DFT results

substitutional fluorine impurity (F_O) in amorphous In-Ga-Zn-O of composition In:Ga:Zn = 1:3:2, O site originally coordinated by two Ga at 1.82 and 1.83 Å and one Zn at 1.99 Å
functional: DD-PBE0
remark: a learned potential made the glass; not checked against measurements; one site in one model
Fermi level, counted upwards from the conduction band minimum, at which the ion takes two electrons and parts into a neutral O vacancy and a distant ion (charge +1): -0.51 eV

F on O's site in amorphous In-Ga-Zn oxide (In:Ga:Zn = 2:1:2), at an O site originally bonded to Ga at 1.90 Å, In at 2.04 Å, In at 2.11 Å
functional: HISS
remark: a learned potential made the glass; not checked against measurements; one site in one model
Fermi level, counted upwards from the conduction band minimum, at which the ion takes two electrons and parts into a neutral O vacancy and a distant ion (charge +1): 0.30 eV

substitutional Cl on the O site in amorphous In-Ga-O (In:Ga = 2:1), O position, pre-defect bond distances (Å): 1.85 (Ga), 2.17 (In), 2.18 (In), 2.23 (Ga)
functional: HSE06
remark: a learned potential made the glass; not checked against measurements; one site in one model
Fermi level, counted upwards from the conduction band minimum, at which the ion takes two electrons and parts into a neutral O vacancy and a distant ion (charge +1): 0.52 eV

substitutional F on the O site in amorphous In-Ga-O (In:Ga = 3:1), site-averaged value
functional: DD-PBE0
remark: a learned potential made the glass; not checked against measurements; the sites that gave a value needn't be typical; some of the neutral vacancies are shallow in r2SCAN, and may ionise in a larger cell
Fermi level, counted upwards from the conduction band minimum, at which the ion takes two electrons and parts into a neutral O vacancy and a distant ion (charge +1): 0.64 eV